Simulation summary

crystal, symmetry, theory, result
tetragonal Fe1 Sc1 Si1, "I4/mmm, #139", DFT (r2SCAN), μ_0M_s 0.51 T; electron spin polarisation at εF -28 %
monoclinic Ag2 S3 Si1, "C2/c, #15", DFT (r2SCAN), me* (16° from [100]) 0.16 mₑ; electron mass 16° off the ab-plane normal 0.27 mₑ; electron effective mass along b 0.34 mₑ
orthorhombic In3 La1 Mg1 Ru1, "Pmma, #51", DFT (r2SCAN), ρλ figure of merit along the worst transport axis 25.1 ×10⁻¹⁶ Ω m²
orthorhombic In1 La2 Se1, "Cmcm, #63", r²SCAN+rVV10, elastic constant C44 21.6 GPa; elastic constant C55 61.8 GPa; elastic constant C66 22.5 GPa
orthorhombic F5 Hf1 In1, "Immm, #71", r²SCAN+rVV10 shifted to the HSE06 gap, long-wavelength refractive index 1.71; optical permittivity ε_opt 2.91; n at 589 nm 1.74; birefringence Δn at long wavelengths 0.063; birefringence at 589 nm 0.064; Abbe number 29
Rh2ZrSn, Pmmn, DFT (r2SCAN), CIE L* 76; a* -2; CIELAB b* -1; colour coordinate C* (CIELAB) 2
rhombohedral Ca1 I8 Na3 Tl3, "R3̄m, #166", r²SCAN+rVV10, electric field gradient Vzz at Ca 0.188 ×10²¹ V/m²; Ca-site field-gradient asymmetry parameter 0.00; abs(CQ) for Ca 0.186 MHz; max. NQR freq. (Ca) 0.040 MHz
triclinic Br8 Li2 Na1 Np1, "P1̄, #2", r²SCAN+U, cell volume per atom 31.5 Å^3/atom
orthorhombic Co1 Cu1 Ge2 Ni1, "Pmma, #51", DFT (r2SCAN), Ge 4s orbital occupancy per atom 1.5; Ge 4s-band center vs. EF (occupied states) -9.47 eV; Ge 4p orbital occupancy per atom 3.0; Ge 4p-band center vs. EF (occupied states) -4.30 eV
monoclinic C₁₇H₁₆ClCuN₃O₂, "P2₁, #4", r²SCAN+rVV10, valence-band effective DOS at 300 K 1.2e+21 cm⁻³; VB1–VB2 splitting in the spin channel of the VBM 0.00 eV; separation of the valence-band edges of the two spin channels 0.01 eV
monoclinic Ca2 Co1 Ni1 O12 Si4, "C2, #5", r²SCAN+U shifted to the HSE06 gap, "refractive index at 589 nm at 33° to the c axis 1.72; refractive index along the b axis at 589 nm 1.74; n (λ = 589 nm, E at 49° to a) 1.76"
tetragonal Fe1 Ge3 Ti4, "I4/mcm, #140", DFT (r2SCAN), Ti 3d orbital occupancy per atom 3.0; Ti 3d-band center vs. EF (occupied states) -1.68 eV; Fe 3d orbital occupancy per atom 6.7; Fe 3d-band center vs. EF (occupied states) -2.86 eV; Ge 4s orbital occupancy per atom 1.4; Ge 4s-band center vs. EF (occupied states) -9.37 eV
orthorhombic Fr1 O6 Sb1 Te1, "Imma, #74", DFT (r2SCAN), formation energy from the elements -1.50 eV per atom
tetragonal C₂₄H₂₀AlCl₄P, "I4̄, #82", r²SCAN+rVV10, bulk elastic modulus 12 GPa
monoclinic C1 La3 S2, "C2/c, #15", DFT (r2SCAN), reflectance at 450 nm 21 %; reflectance at 550 nm 24 %; reflectance at 633 nm 24 %; reflectance at 650 nm 24 %
tetragonal Au3 Hf1 Pd4, "P4/mmm, #123", DFT (r2SCAN), ρλ figure of merit along the worst transport axis 36.0 ×10⁻¹⁶ Ω m²